First-principles data

wurtzite CdSe in P6_3mc, Zn atom occupying a Cd lattice site (Zn_Cd), with the pure elements as reservoirs by r2SCAN+rVV10 with HSE06 band edges (remark: not checked against measurements) → formation energy with Fermi level in mid gap -0.10 eV, most stable charge with Fermi level in mid gap 0.00 e
trigonal Te in P3_121, H substitutional (H_Te), with the pure elements as reservoirs by HSE06 hybrid DFT (remark: an unsure finite-size correction; not checked against measurements) → formation energy with Fermi level in mid gap 0.81 eV, most stable charge with Fermi level in mid gap -1 e, formation energy with Fermi level at valence band top (charge +1) 0.88 eV, formation energy with Fermi level at valence band top (charge -1) 1.17 eV
CuAu-ordered Ga0.5Al0.5As in P-4m2, Sn atom occupying an Al lattice site (Sn_Al), an ordered alloy, with the pure elements as reservoirs by rev-vdW-DF2 with HSE06 band edges (remark: not checked against measurements) → formation energy with Fermi level in mid gap 1.32 eV, most stable charge with Fermi level in mid gap 1 e
beta-MoSi2, As interstitial (As_i), with the pure elements as reservoirs by HSE06 hybrid DFT (remark: an unsure finite-size correction; a lower state may be missing; not checked against measurements) → formation energy with Fermi level in mid gap 9.06 eV, most stable charge with Fermi level in mid gap -1 e, formation energy with Fermi level at valence band top (charge -1) 9.33 eV